First-principles data

- CsK$_{2}$MnSe$_{4}$ (space group I-42m), 120° spin spiral: B1WC calculated bandgap 1.74 eV
- Ti$_{2}$Pd$_{2}$GaSb (space group Pmn2$_{1}$): PET-OMat-S (machine-learned potential) total-energy difference E − E(ordered I-42d) 8.873 meV atom⁻¹
- W3S2Se2Te2 (space group P3m1), at 0.5 GPa: r2SCAN+rVV10 harmonic average of the effective mass of holes over crystal directions 1.082 m₀
- SrAuSn$_{2}$ (space group Cmcm), under uniaxial strain of +1% in the [100] direction: r2SCAN density of electronic states g(E) within roughly 0.2 eV on either side of the Fermi level 0.310 states/eV per atom, strain-induced change in total energy 0.348 meV atom⁻¹, uniaxial stress (+ tensile, − compressive) 0.433 GPa
- LaLiCu$_{2}$Ni$_{2}$ (space group P-3m1), under biaxial strain of +2% in the (10-10) plane: r2SCAN atomic volume 16.0 Å3/atom
- PbCd4Se5 (space group I4/mmm): PBEsol atomic volume 23.6 Å3/atom
- Pb2RuTaO6 (space group P4/mmm), -2% biaxial strain in the (110) plane: PET-OMat-S (machine-learned potential) strain-induced change in total energy 9.060 meV atom⁻¹, mean in-plane normal stress in the tension-positive convention -5.617 GPa
- Li$_{5}$PO$_{5}$ (space group C2/m): MACE-MPA-0 (machine-learned potential) (remark: without LO-TO splitting) highest phonon wavenumber at q = 0 (without LO–TO splitting) 719 cm⁻¹
- ordered Mg$_{0.5}$Hg$_{0.25}$Zn$_{0.25}$Te (space group P3m1): HSE06+BSE optical transition energy (median) 4.043 eV
- Ni8AgAu3 (space group P-6m2): PET-OMat-S (machine-learned potential) (remark: without LO-TO splitting) highest phonon wavenumber at q = 0 (without LO–TO splitting) 240 cm⁻¹
- IrPdGe (space group P4/nmm): r2SCAN a-axis lattice constant 3.894 Å, length of lattice vector c 6.248 Å, volumetric mass density 13.01 g/cc, ⟨d$_{NN}$⟩ 2.413 Å, minimum distance from Ir to its nearest neighbors 2.469 Å, maximum first-shell bond length around iridium 3.048 Å
- Li$_{10}$GeP$_{2}$S$_{12}$ (space group P4$_{2}$mc): r2SCAN+SOC effective mass of electrons 0.47 m₀
- Au2AlGaSSe3 (space group P1): r2SCAN v$_{t}$ (polycrystal) 1.528 km s⁻¹, Debye characteristic temperature from elastic data 175.7 K
- NiCuAl$_{3}$ (space group Imm2): M11-L density of electronic states g(E) within roughly 0.2 eV on either side of the Fermi level 0.297 states/eV per atom
- PtBiSe (space group Pmn2$_{1}$), shear strain of +2.25% between the [001] and [100] directions: WC calculated bandgap 0.00 eV [observed: unstrained PtBiSe (pyrite type): band gap = 0 eV (a metal, no gap)]
- NbMo2Si3C6 (space group P3m1): PBEsol density of electronic states g(E) within roughly 0.4 eV on either side of the Fermi level 0.356 states/eV per atom
- VAsSiO (space group Pmma): r2SCAN (remark: doubtful) formation energy per atom -0.82 eV/atom
- ZnNiO$_{2}$ (space group R3m), 90° spin spiral: PBEsol (remark: doubtful) ΔE with respect to the FM-start solution 84.79 meV per Ni atom
- A15 Mo3Sn (space group Pm-3n): PET-OMat-S (machine-learned potential) atomic volume 16.6 Å3/atom
- ordered Si$_{2.5}$Ge$_{1.5}$C (space group R3m), shear strain of +4.5% between the [11-20] and [1-100] directions: r2SCAN ⟨d$_{NN}$⟩ 2.089 Å, minimum distance from C to its nearest neighbors 1.901 Å, maximum first-shell bond length around carbon 2.207 Å
- YRhC (space group P42/mmc), on the lattice of YCoC: PBEsol calculated bandgap 0.00 eV
- LaRh$_{2}$Si$_{2}$ (space group I4/mmm): HSE06 calculated bandgap 0.00 eV
- ordered Sn$_{0.25}$Si$_{0.75}$ (space group P-4m2), in the GeSi$_{3}$ lattice: HSE06 (remark: doubtful) calculated direct band gap 0.313 eV
- ZnMoO3 (space group R3c): CHGNet 0.3.0 (machine-learned potential) atomic volume 11.5 Å3/atom
- ordered Cs$_{0.5}$Rb$_{0.5}$LaO$_{2}$ (space group P-6m2): r2SCAN VRH shear modulus G 32.69 GPa, polycrystalline Young's modulus (Hill) 85.03 GPa, elastic modulus C$_{11}$ 154.3 GPa, elastic modulus C$_{12}$ 58.58 GPa, elastic modulus C$_{13}$ 31.52 GPa
- ordered In$_{0.25}$Sc$_{0.25}$Al$_{0.5}$N (space group I-4m2): PBEsol formation energy per atom -1.03 eV/atom
- Ga$_{2}$Al$_{2}$N$_{3}$P (space group R3m), under biaxial strain of +1% in the (0001) plane: r2SCAN calculated bandgap 0.00 eV
- BaMoF$_{6}$ (space group R-3): r2SCAN (remark: doubtful: it includes the strain energy of another functional's geometry) formation energy per atom -3.26 eV/atom
- SrPd$_{5}$Ge$_{2}$ (space group Immm), at p = 3 GPa: PBEsol density of electronic states g(E) within roughly 0.2 eV on either side of the Fermi level 0.397 states/eV per atom
- LaYScAlO$_{6}$ (space group R3), under uniaxial strain of -1.5% in the [11-20] direction: r2SCAN length of lattice vector c 13.68 Å, volumetric mass density 5.326 g/cc, ⟨d$_{NN}$⟩ 2.014 Å, minimum distance from La to its nearest neighbors 2.297 Å, maximum first-shell bond length around lanthanum 2.318 Å, average Poisson strain 0.458 %
- WMoS4, sheet: HSE06 E$_{vac}$ − E$_{VBM}$ 6.26 eV
- Mo$_{3}$Cr$_{2}$ (space group P4/mmm), under uniaxial strain of -1.2% in the [001] direction: LAK density of electronic states g(E) within roughly 0.2 eV on either side of the Fermi level 0.499 states/eV per atom